hybrid DFT (HSE06) gives a C vacancy near the interface of SiO2 on 4H-SiC(11-20) (at a depth of 5.3 Å in the 4H-SiC from interface 2, site bound to 4 Si) (remark: one site in one model; a metastable level; this method missed its lab check) an E(-1/-2) − EV, with EV of amorphous SiO2 of 4.90 eV and a conduction band minimum of amorphous SiO2 minus the (-1/-2) charge transition level of 2.57 eV.
ωB97M-V//r²SCAN+rVV10 gives WCl5 adsorbed on monolayer MoS2 (freestanding) (molecular adsorption, coverage 0.72 nm⁻²) (remark: not checked against measurements) an E_slab+ads − E_slab − E_ads,free of -0.56 eV.
PBEsol on HSE06 geometries gives F on O's site next to a vacancy of Si in alpha-quartz SiO2 [P3221] (charge -2, spin 1/2, about C1 symmetry, nucleus: F with 1 Si at 1.57 Å, part of the defect, 2.68 Å from the atom with the most spin) (remark: HSE06, which gave the structure, may spread the hole too far) a net spin within the atom's Voronoi cell of -0.002 electrons.
PBE0-D3(BJ) predicts that the gas-phase reaction Bi(OiPr)3 + H2O → Bi(OH)(OiPr)2 + iPrOH has an imaginary frequency of the transition state (absolute value) of 532 1/cm, an internuclear distance of the partially broken O-H bond in the activated complex of 1.321 Å, an internuclear distance of the partially broken Bi-O bond in the activated complex of 2.292 Å, an internuclear distance of the partially formed O-H bond in the activated complex of 1.115 Å and an internuclear distance of the partially formed Bi-O bond in the activated complex of 2.303 Å.
LAK ΔSCF on r²SCAN geometries gives a Ga atom (neighbours O at 1.86, 1.88, 1.91, 1.94 and 2.07 Å; nearest metal Ga at 2.80 Å; 2.57 Å from the defect) at interstitial H (charge +1; as a hydroxyl; nearest metals Ga at 2.5 Å, Ga at 2.6 Å, Ga at 2.6 Å, Ga at 3.2 Å and Ga at 3.3 Å) in amorphous Ga2O3 (remark: not checked against measurements; a learned potential made the glass; without the cell's charged background, about 0.2 eV higher per unit of positive charge) a core-electron binding energy shift ΔCEBE of Ga 2p from the Ga mean in the defect-free film of 0.16 eV.
HSE06-D3(BJ)//r²SCAN+rVV10 gives the reaction GeH4(g) → GeH3* + H* (dissociative adsorption; GeH3 goes to the Ge atom and H to the Si atom) at two neighbouring rebonded atoms at a step's foot (bare Si and bare Ge) on otherwise H-terminated Si(001)-(2×1) with rebonded SB steps (4.73 nm² surface cell) (remark: r2SCAN+rVV10 missed its lab check on barriers) an activation energy with respect to the adsorbed reactant of 0.16 eV, a relative energy of the transition state (zero = separated reactants) of -0.33 eV and an energy barrier of the reverse step of 2.20 eV.
B3LYP-D4/C-PCM predicts that the aqueous cleavage of the Sn-O bond of Sn(CH3)(OH)2-OSn(OH)2CH3 (a cluster model of a tin-oxo resist) by HCl (3 further explicit waters, etchant at 1 mol/L, its parts already together, a path on which the metal first binds the new group) (remark: this method missed its lab check; the metal has fewer neighbors than in many solids, so may react far more easily than its film; the metal may hold too few waters; ωB97M-V's barriers on metals are below measured ones; forms with a further bridge, which can be much lower, were left out) has a Gibbs free energy increase at 25 °C between the two points that define the ωB97M-V barrier of 23.6 kJ/mol.
r²SCAN ΔSCF gives the mean line of the regular Ru atoms inside the electrode in a stack of Ru(0001)/a-SiO2/Ru(0001) stack with 1.1 extra O atoms per nm² (remark: one small model of the interface) a Fermi-referenced Ru 3d binding energy of the solid minus the vacuum-referenced value for RuO4 gas of -15.12 eV.